{"formula": "Mo2N (001)/hexagonal BN (0001)", "xc": "r²SCAN+rVV10", "shortest interatomic distance across the interface [Å]": 2.37, "interfacial dipole [eV]": 0.848}
{"formula": "Pt (111)/V3Ge (100), fit 2", "xc": "r²SCAN+rVV10", "work of separation (WoS) [J/m2]": 5.18, "shortest interatomic distance across the interface [Å]": 2.38, "contact potential difference Φ(Pt) − Φ(V3Ge) [eV]": 2.10}
{"formula": "SiO2/AlTa interface", "xc": "DFT-r2SCAN", "remark": "a learned potential made the glass", "effective work function [eV]": 4.00, "work function of the separated electrode [eV]": 4.24, "rigid work of separation [J/m2]": 0.945}
{"formula": "wurtzite CdS", "sg": "P63mc", "xc": "derived from HSE06 and from an estimate of the branch point (r²SCAN+rVV10)", "shifted BPE referenced to the bottom of the conduction band [eV]": -0.46}
{"formula": "Pm-3m VTc(100) on Pnma SrSnO3(010)", "xc": "r²SCAN+rVV10 with HSE06 band edges", "remark": "this method failed a lab check: a barrier's change between two metals on one substrate", "φ_Bn [eV]": -0.256, "φ_Bp [eV]": 3.83}
{"formula": "Ge/Si0.8125Ge0.1875 heterojunction, coherently strained to (110)-oriented Si0.375Ge0.625", "xc": "HSE06 + spin-orbit coupling", "conduction band lineup (Si0.8125Ge0.1875 measured from Ge) [eV]": -0.310, "valence band lineup (Ge measured from Si0.8125Ge0.1875) [eV]": 0.660, "calculated bandgap of Ge [eV]": 0.602, "calculated bandgap of Si0.8125Ge0.1875 [eV]": 0.952}
{"formula": "Ibam SiSe2(010) on F-43m ScNiBi(110)", "xc": "r²SCAN+rVV10", "work of separation (WoS) [J/m2]": 0.863, "shortest interatomic distance across the interface [Å]": 2.36, "interfacial dipole [eV]": 0.784}
{"formula": "AlInN2 (100) [wurtzite (11-20)]/Si3Ge (110) [diamond structure (100)]", "xc": "r²SCAN+rVV10", "shortest interatomic distance across the interface [Å]": 1.74, "interfacial dipole [eV]": -0.861}
{"formula": "P42/mnm TiO2(100) on I41/amd HfSiO4(110), fit 2", "xc": "r²SCAN+rVV10", "work of separation (WoS) [J/m2]": 2.05, "shortest interatomic distance across the interface [Å]": 1.95, "interfacial dipole [eV]": -0.268}
{"formula": "TiNiAl", "sg": "Cmcm, No. 63", "case": "partner: sapphire(0001)", "xc": "DFT-PBEsol", "PBEsol thermodynamic work of adhesion to the (0001) surface of α-alumina [J/m2]": 2.35, "DFT-PBEsol wetting ratio for the interface with α-Al2O3(0001)": 0.56}
{"formula": "TiO2 (112) (I41/amd)/WO3 (001)", "xc": "r²SCAN+rVV10", "work of separation (WoS) [J/m2]": 1.14, "shortest interatomic distance across the interface [Å]": 1.98, "interfacial dipole [eV]": 0.428}
{"formula": "P4/nmm SmSF(001) on Pnma YScO3(001)", "xc": "r²SCAN+rVV10", "work of separation (WoS) [J/m2]": 1.13, "shortest interatomic distance across the interface [Å]": 2.26, "interfacial dipole [eV]": 1.19}
{"formula": "RbCl (100)/RbO (011)", "xc": "r²SCAN+rVV10", "work of separation (WoS) [J/m2]": 0.272, "shortest interatomic distance across the interface [Å]": 3.12, "interfacial dipole [eV]": 0.601}
{"formula": "Im-3m W(100) on Fm-3m MgO(100)", "xc": "r²SCAN+rVV10", "remark": "this method failed a lab check: work of separation", "work of separation (WoS) [J/m2]": 0.957}
{"formula": "Ge (110)/Cu2GeSe3 (010)", "xc": "r²SCAN+rVV10 with HSE06 band edges", "valence band lineup (Ge measured from Cu2GeSe3) [eV]": 0.379, "conduction band lineup (Ge measured from Cu2GeSe3) [eV]": 0.566}
{"formula": "vertical PtSeTe/WTeSe heterostructure of monolayers", "xc": "r²SCAN+rVV10 with HSE06 band edges", "conduction band lineup (PtSeTe measured from WTeSe) [eV]": 0.160}
{"formula": "BaF2 (110)/MgO (100)", "xc": "r²SCAN+rVV10 with HSE06 band edges", "valence band lineup (BaF2 measured from MgO) [eV]": -3.55, "conduction band lineup (BaF2 measured from MgO) [eV]": -1.41}
{"formula": "NiSi2 (110)/Bi4Ge3O12 (110)", "xc": "r²SCAN+rVV10", "shortest interatomic distance across the interface [Å]": 1.67, "interfacial dipole [eV]": -0.0325}
{"formula": "Fm-3m Pt(111) on P6/mmm NbB2(10-11)", "xc": "r²SCAN+rVV10", "work of separation (WoS) [J/m2]": 3.78, "shortest interatomic distance across the interface [Å]": 2.08, "contact potential difference Φ(Pt) − Φ(NbB2) [eV]": 1.45}
{"formula": "ML α-In2Se3 (octahedral In down)/NbSe2 interface", "xc": "r²SCAN+rVV10", "unrelaxed W_sep [J/m2]": 0.257, "vertical separation d_z at the interface [Å]": 3.36, "contact work function [eV]": 5.79, "vacuum-level shift ΔE_vac upon sheet adsorption [eV]": -1.39}
{"formula": "PbI2 (0001) [4H polytype]/PrBr3 (10-10)", "xc": "r²SCAN+rVV10", "work of separation (WoS) [J/m2]": 0.158, "shortest interatomic distance across the interface [Å]": 3.83, "interfacial dipole [eV]": -0.132}
{"formula": "cubic CdSe (110)/rhombohedral LaAlO3 (11-20)", "xc": "r²SCAN+rVV10 with HSE06 band edges", "valence band lineup (CdSe measured from LaAlO3) [eV]": 1.83, "conduction band lineup (CdSe measured from LaAlO3) [eV]": -2.02}
{"formula": "HfSiO4/Pt3Os interface", "xc": "DFT-r2SCAN", "remark": "a learned potential made the glass", "work function of the separated electrode [eV]": 5.19, "rigid work of separation [J/m2]": 0.807}
{"formula": "NaCl (100)/MnSe (100)", "xc": "r²SCAN+rVV10", "work of separation (WoS) [J/m2]": 0.601, "shortest interatomic distance across the interface [Å]": 2.87, "interfacial dipole [eV]": -1.24}